Computed values

- YNdK<sub>2</sub>S<sub>4</sub> (P2/m): r2SCAN+rVV10 shifted to the HSE06 gap n(589 nm, E ⊥ ab) 2.17, n (E ∥ b, λ = 589 nm) 2.31, real part of the refractive index for E ∥ a at 589 nm 2.31
- HgAgNaBr<sub>4</sub> (Imma): r2SCAN+rVV10 shifted to the HSE06 gap real part of the refractive index for E ∥ a at 589 nm 2.17, n (E ∥ b, λ = 589 nm) 2.32, index of refraction for c-polarized light (589 nm) 2.23
- Mn<sub>3</sub>CrSn<sub>2</sub>P<sub>6</sub>O<sub>24</sub> (P1): r2SCAN+U shifted to the HSE06 gap n(589 nm) at 55° from c 0.87, RI at 589 nm (vibration direction 9° from a) 1.01, n(589 nm) at 42° from c 1.78
- YbBr<sub>3</sub> (ytterbium tribromide) (C2/m): r2SCAN+rVV10 shifted to the HSE06 gap refractive index (589 nm, nearly ⊥ ab plane) 2.19, n (E ∥ b, λ = 589 nm) 2.20, RI at 589 nm (vibration direction 7° from a) 2.23
- VGa<sub>2</sub>MgO<sub>6</sub> (P1): r2SCAN+U shifted to the HSE06 gap n(589 nm) at 45° from c 2.02, refractive index for 589 nm light polarised at an angle of 20° to the b-axis 2.08, RI at 589 nm (vibration direction 26° from a) 2.16
- CdFrP (P4/nmm): r2SCAN+rVV10 shifted to the HSE06 gap index of refraction at 589 nm for light polarized perpendicular to the c-axis 3.35, index of refraction for c-polarized light (589 nm) 3.25
- AuBa<sub>2</sub>P (R3m): r2SCAN+rVV10 shifted to the HSE06 gap index of refraction at 589 nm for light polarized perpendicular to the c-axis 3.26, index of refraction for c-polarized light (589 nm) 4.48
- Na2CaCuBr5 (Cmc21): r2SCAN+rVV10 shifted to the HSE06 gap real part of the refractive index for E ∥ a at 589 nm 1.85, n (E ∥ b, λ = 589 nm) 1.84, index of refraction for c-polarized light (589 nm) 1.84
- NiTl<sub>2</sub>Br<sub>5</sub> (I4mm): r2SCAN+U+rVV10 shifted to the HSE06 gap index of refraction at 589 nm for light polarized perpendicular to the c-axis 1.64, index of refraction for c-polarized light (589 nm) 2.02
- BiZnBa<sub>2</sub>Sb (Cmc2<sub>1</sub>): r2SCAN+rVV10 shifted to the HSE06 gap real part of the refractive index for E ∥ a at 589 nm 4.35, n (E ∥ b, λ = 589 nm) 4.11, index of refraction for c-polarized light (589 nm) 4.38
- NpK<sub>2</sub>GeTe<sub>4</sub> (P2/m): r2SCAN+rVV10 shifted to the HSE06 gap n(589 nm, E ⊥ ab) 2.88, real part of the refractive index for E ∥ a at 589 nm 3.51, n (E ∥ b, λ = 589 nm) 3.69
- C<sub>15</sub>H<sub>18</sub>O<sub>3</sub>S<sub>2</sub> (Cc): r2SCAN+rVV10 shifted to the HSE06 gap n (E ∥ b, λ = 589 nm) 1.70, refractive index along a* (λ = 589 nm) 1.74, index of refraction for c-polarized light (589 nm) 1.90